Calculated properties

Compound; Space group; Case; Theory; Surface formation energy [J m-2]
Ru₂PtNiAl₄(112̄0) surface; No. 166; 10.5 Å film; DFT (PBEsol); 2.01
Mg₃TiNi₄(110) surface; No. 123; 10.5 Å film; PET-OMat-S (machine-learned potential); 1.37